DFT results

r2SCAN+rVV10 predicts that monoclinic Cs6Au2I3Cl (space group C2/m, no. 12) has a Bader volume averaged over Cs sites of 41.1 Å^3, a Bader volume averaged over Au sites of 51.7 Å^3, a Bader volume averaged over I sites of 62.7 Å^3 and a Bader volume averaged over Cl sites of 41.2 Å^3. r²SCAN predicts that ScAuGa2 (space group Cmcm) has a Bader volume averaged over Sc sites of 11.9 Å^3, a Bader volume averaged over Au sites of 24.5 Å^3 and a Bader volume averaged over Ga sites of 16.9 Å^3. r2SCAN+U gives orthorhombic Sr8Co4Fe4O23 (space group Imm2, no. 44) a Bader volume averaged over Sr sites of 15.1 Å^3, a Bader volume averaged over Co sites of 7.7 Å^3, a Bader volume averaged over Fe sites of 6.9 Å^3 and a Bader volume averaged over O sites of 12.0 Å^3. r²SCAN gives monoclinic La3Ni2Ge4 (space group C2/m, no. 12) a Bader volume averaged over La sites of 22.6 Å^3, a Bader volume averaged over Ni sites of 18.1 Å^3 and a Bader volume averaged over Ge sites of 23.7 Å^3. r²SCAN predicts that tetragonal CaAuZn2Si (space group I4mm, no. 107) has a Bader volume averaged over Ca sites of 13.7 Å^3, a Bader volume averaged over Au sites of 27.7 Å^3, a Bader volume averaged over Zn sites of 15.5 Å^3 and a Bader volume averaged over Si sites of 20.8 Å^3. r²SCAN gives Y5Co2Ge (space group I4/mcm) a Bader volume averaged over Y sites of 19.4 Å^3, a Bader volume averaged over Co sites of 27.5 Å^3 and a Bader volume averaged over Ge sites of 38.4 Å^3. r2SCAN+rVV10 gives rhombohedral K2Hf(OH)6 (space group R-3, no. 148) a Bader volume averaged over K sites of 19.3 Å^3, a Bader volume averaged over Hf sites of 9.9 Å^3, a Bader volume averaged over O sites of 16.4 Å^3 and a Bader volume averaged over H sites of 1.6 Å^3. r2SCAN+rVV10 gives rhombohedral Y8SiTe4Se3 (space group R-3m, no. 166) a Bader volume averaged over Y sites of 16.7 Å^3, a Bader volume averaged over Si sites of 34.3 Å^3, a Bader volume averaged over Te sites of 40.1 Å^3 and a Bader volume averaged over Se sites of 32.1 Å^3. r²SCAN gives monoclinic KYTi2O6 (space group C2/c, no. 15) a Bader volume averaged over K sites of 18.6 Å^3, a Bader volume averaged over Y sites of 12.6 Å^3, a Bader volume averaged over Ti sites of 8.4 Å^3 and a Bader volume averaged over O sites of 17.4 Å^3. r²SCAN predicts that orthorhombic Ca6CuAg2 (space group Immm, no. 71) has a Bader volume averaged over Ca sites of 21.0 Å^3, a Bader volume averaged over Cu sites of 53.5 Å^3 and a Bader volume averaged over Ag sites of 47.9 Å^3. r2SCAN+rVV10 gives orthorhombic GdPoI (space group Pmmn, no. 59) a Bader volume averaged over Gd sites of 19.1 Å^3, a Bader volume averaged over Po sites of 49.3 Å^3 and a Bader volume averaged over I sites of 51.2 Å^3. r²SCAN predicts that tetragonal Mg2Rh5GaB2 (space group P4/mbm, no. 127) has a Bader volume averaged over Mg sites of 5.3 Å^3, a Bader volume averaged over Rh sites of 18.0 Å^3, a Bader volume averaged over Ga sites of 11.6 Å^3 and a Bader volume averaged over B sites of 7.3 Å^3.